Simulation summary

formula; space group; theory; result
Cs3Cd2MnF9; P-3m1; r2SCAN+U; "minimum Mn–F interatomic distance 2.14 Å; minimum Cd–F interatomic distance 2.24 Å; minimum Cs–F interatomic distance 3.12 Å"
Zr3Cu2Zn; P4/mmm; r²SCAN; "minimum Zr–Cu interatomic distance 2.80 Å; minimum Zr–Zn interatomic distance 2.87 Å"